Calculated properties

[harmonic transition-state theory on r2SCAN+rVV10//rev-vdW-DF2] reaction AlH3(N(CH3)3)* → AlH3* + N(CH3)3* on Ru(0001) precovered with 13.8 Al per nm², 1.02 nm² surface supercell (remark: the same calculation in rev-vdW-DF2 missed its lab check on clean surfaces' barriers; an adsorbed state may be short-lived; the surface itself rearranges; no saddle, as the path falls straight to the products; may be too fast, as any rise to the separated fragments isn't counted): log₁₀ of the forward rate constant kf (s⁻¹) at 200 °C = 13.0, log₁₀ of the forward rate constant kf (s⁻¹) at 300 °C = 13.1, log₁₀ of the forward rate constant kf (s⁻¹) at 400 °C = 13.1
[PBE0-D3(BJ)] the gas-phase reaction GeCl3(NHiPr) → GeCl3(NH2) + propene: modulus of the imaginary harmonic frequency of the transition structure = 1606 cm⁻¹, TS C-H bond distance (cleaving bond) = 1.283 Å, TS N-C bond distance (cleaving bond) = 2.222 Å, TS N-H bond distance (bond being made) = 1.473 Å